First-principles data

Ba2PdAuP2 (P-6m2) (at 4 GPa) was studied in PBEsol (remark: doubtful: the average over energy may be far from the value at the Fermi level itself, and can even change the other way), where its density of states within about 0.2 eV of the Fermi level equals 0.226 states/eV per atom.
Within LDA, In3AsSb2 (#44) (remark: doubtful: it includes the strain energy of another functional's geometry) is found to have a formation energy of -0.11 eV per atom.
Within MACE-MPA-0+D3(BJ) (machine-learned potential), GeSe2O6 (#14) (ε_biax = +0.5% in the (100) plane) (remark: doubtful: it relaxed to a cell whose proportions differ from the given one's by over 8%) is found to have an energy relative to the unstrained cell of 0.171 meV/atom and a mean in-plane stress, positive in tension of 0.388 GPa.
Sc4AsSbPBi (P2/m) was studied in LDA, where its theoretical band gap equals 0.00 eV.
Within MACE-MPA-0 (machine-learned potential), Mg2SnGeO6 (#146) is found to have a bulk modulus of 150 GPa.
Within PBEsol, Na2ThP2 (#164) (uniaxially strained by +4.5% along [0001]) is found to have a theoretical band gap of 1.28 eV.
Within PBEsol, K2Cd2SPo2 (#12) is found to have an electron effective mass of 0.11 electron masses.
YSc3As3S (#38) was studied in r2SCAN, where its theoretical band gap equals 0.00 eV.
hcp Au (uniaxially strained by +0.5% along [11-20]) was studied in PBEsol, where its theoretical band gap equals 0.00 eV. Experimentally, unstrained Au (Fm-3m) has a band gap of 0 eV (a metal, no gap).
Within r2SCAN, NaZnP (#187) is found to have a hole mass (harmonic mean over directions) of 0.275 m_e.
AsSe5F (#1) was studied in rVV10 (remark: doubtful), where its electron effective mass equals 0.63 electron masses.
Within PET-OMAD-S (machine-learned potential), Ag2HgGeS4 (#121) (ε_biax = -3% in the (001) plane, all other strains zero) is found to have a lowest optical phonon at the zone centre (negative if imaginary) of 17.07 cm⁻¹.
Nb2GaP (R-3m) was studied in PET-MAD-S 1.6 (machine-learned potential), where its lowest optical phonon at the zone centre (negative if imaginary) equals 155.3 cm⁻¹.
V6WO12 (#148) (fixed In6WO12 cell) was studied in LDA, where its magnetic moment equals 0.63 μB per atom.
Ti4IrAg (#123) (at 2 GPa) was studied in HSE06, where its volume equals 16.0 Å³ per atom.
B3PAsSb (Imm2) was studied in PET-MAD-S 1.6 (machine-learned potential), where its formation energy equals -0.01 eV per atom.
Nb5Ru (#123) was studied in PBEsol, where its bulk modulus equals 208 GPa.
NaLaVO4 (#129) (uniaxially strained by -1.5% along [001]) was studied in SevenNet-0 (machine-learned potential) (remark: not the ground state; without LO-TO splitting), where its highest zone-center phonon equals 881 cm⁻¹.
Within HSE06, Ag2CdZn3AlGaS8 (P1) is found to have a theoretical band gap of 2.92 eV.
SrPdRhGe2 (I-4m2) (on the lattice of CaPdRhGe2) was studied in PBEsol, where its phonon-limited resistivity at 300 K equals 27.4 μΩ cm.
Within r2SCAN, Ti2TaMo3 (#65) (uniaxially strained by -1% along [100]) is found to have a volume of 16.0 Å³ per atom.
Within r2SCAN, Fe6ZnGe (#123) (ε_biax = +1.6% in the (001) plane, all other strains zero) is found to have a density of states within about 0.2 eV of the Fermi level of 0.475 states/eV per atom, a spin polarisation near the Fermi level of -31.62 %, a largest spin moment on one atom of 2.727 μB, an energy relative to the unstrained cell of 6.773 meV/atom and a mean in-plane stress, positive in tension of 5.126 GPa.
In4Bi (P-3m1) (+0.8% uniaxial strain along [1-100]) was studied in PBEsol, where its theoretical band gap equals 0.00 eV.
Within r2SCAN, Sr2Ca4GeO8 (I4/mmm) is found to have a static dielectric constant of 15.8.
Within PBEsol, W3N2 (R-3m) is found to have a volume of 11.2 Å³ per atom.
SnTaNbO6 (Cm) (-1% biaxial strain in the (001) plane) was studied in HSE06, where its volume equals 15.0 Å³ per atom.
Y2ZrP3 (#139) was studied in r2SCAN (remark: without LO-TO splitting), where its highest zone-center phonon equals 334 cm⁻¹.
Within r2SCAN, ZrPtSe2Te2 (#156) is found to have a theoretical band gap of 0.00 eV.
Within HSE06, Sc3Ru2Al (#123) is found to have an elastic constant C33 of 179.2 GPa, an elastic constant C44 of 66.97 GPa, a Poisson's ratio (Hill average) of 0.271, a longitudinal speed of sound in a polycrystal of 6.028 km/s, a transverse speed of sound in a polycrystal of 3.380 km/s and an elastic Debye temperature of 432.6 K.
LaTaAs2 (R-3m) was studied in rev-vdW-DF2, where its volume equals 22.7 Å³ per atom.
Within BEEF-vdW, MgInZn2 (#65) (remark: doubtful: it relaxed to a cell whose proportions differ from the given one's by over 8%) is found to have a density of states within about 0.2 eV of the Fermi level of 0.335 states/eV per atom and a mean Fermi velocity of 12.88 10⁵ m/s.
Within r2SCAN+D3(BJ), Sc3AsS2Se4 (#8) (uniaxially strained by +0.75% along [010]) is found to have a longest distance from As to its first shell of neighbours of 2.526 Å and a mean transverse strain of -0.175 %.